DFT results

formula & symmetry & system & method & remark & result & expt. \\
\hline
GaAl5Sb6 & Pm, #6 & neutral Sb vacancy (VSb) (site 3 of 6), 24-atom cell & PBE0 & doubtful & M_tot per cell 0.000 μ_B; maximum site-projected spin moment 0.000 μ_B & - \\
rock-salt HfN & Fm-3m, #225 & (001)-oriented surface, 4.5 Å film & PBEsol & - & surface energy per unit area 1.74 J/m^2 & - \\
W2MoSi6 & C222, #21 & (001)-oriented surface, 13.2 Å film & vdW-DF-C09 & - & work function 4.26 eV & - \\
Ti2ZnSi & Pmmm, #47 & - & PBE & - & E_form -0.40 eV per atom & - \\
Cs3BrI2 & Cmmm, #65 & (100)-oriented surface, 15.7 Å film & PBEsol & - & average nearest-neighbour interatomic distance 3.761 angstrom; film thickness measured between the outermost atomic centers 12.71 angstrom; minimum atomic pair distance r_min 3.698 angstrom & - \\
NbTiO4 & I-4m2, #119 & (100)-oriented surface, 7.8 Å film & PBE & doubtful: it includes the strain energy of another functional's geometry & surface energy per unit area 0.53 J/m^2 & - \\
RhAl3 & Pm-3m, #221 & (111)-oriented surface, 4.4 Å film & PBE & - & computed E_gap 0.00 eV & - \\
rock-salt CsCl & Fm-3m & - & r²SCAN & - & cell length a 7.008 angstrom & a = 7.1 Å (rock-salt, high-temperature phase, above 445 C) \\